Simulation summary

1. NaHF2 (I4/mcm): DFT-PBE calculated widest gap near the Fermi level 6.755 eV, calculated gap between filled and empty levels 6.755 eV
2. HZO (HfZrO4) (Pc): DFT (LDA) (remark: doubtful: it includes the strain energy of another functional's geometry) formation energy -3.9 eV per atom
3. FeCu3 (P4/mmm): DFT-PBE volume 12 Å³ per atom
4. Si2CGe (Pmn2_1): DFT-PBEsol density of states within about 0.4 eV of the Fermi level 0.142 states/eV per atom